Simulation summary

Crystal  Case  Theory  Remark  Bond dissociation energy at 0 K [eV]
the gas-phase dissociation SnFBr3 → SnBr3 + F  -  r²SCAN-D4//ωB97X-D3(BJ)  not checked against measurements  4.46
gas-phase dissociation InH2(hmds) → InH(hmds) + H  hmds: bis(trimethylsilyl)amido  PBE0-D3(BJ)//ωB97X-D3(BJ)  not checked against measurements  2.83
the gas-phase dissociation GeCl4(NHMe2) → GeCl4 + HNMe2  -  ωB97M-V//ωB97X-D3(BJ)  not checked against measurements  0.33
gas-phase dissociation AlH2(iPr) → AlH2 + iPr  -  r²SCAN-D4//ωB97X-D3(BJ)  not checked against measurements  2.68
gas-phase dissociation OPh → Ph + O  parent molecule: phenoxyl radical  ωB97M-V//ωB97X-D3(BJ)  not checked against measurements  5.50
gas-phase dissociation Al(OEt)3 → Al(OEt)2 + OEt  -  r²SCAN-D4//ωB97X-D3(BJ)  not checked against measurements; a structure keeps a stray imaginary mode  4.58
gas-phase dissociation SiMeI2 → SiI2 + CH3  -  CCSD(T)//ωB97X-D3(BJ)  not checked against measurements  2.08
gas-phase dissociation HfCp(OMe)3 → HfCp(OMe)2 + OCH3  -  ωB97M-V//ωB97X-D3(BJ)  not checked against measurements  4.85